First-principles data

With hybrid DFT (HSE06), we obtain for EuZnCuGa2 in I212121 (remark: doubtful: it includes the strain energy of another functional's geometry) a ΔE_mix vs. P4/nmm EuCu2Ga2 and P4/nmm EuZn2Ga2 of -0.298 meV per atom.